crystal  case  method  normal kinetic energy of GeBr at 214.81 fs [eV]  normal kinetic energy of GeBr at 286.25 fs [eV]
Br/Ge(100) at a coverage of 1.6 nm⁻² (substrate initially bare with p(2×2) buckled dimers)  recoil ejection of GeBr from the surface, single 6.775 eV recoil event, entire GeBr fragment knocked perpendicularly away from the surface, initially held by 3 Ge–Ge bonds with its Ge atom 2.18 Å lower than the highest atom, lateral cell area 1.28 nm², 0 K  r²SCAN molecular dynamics  0.52  0.29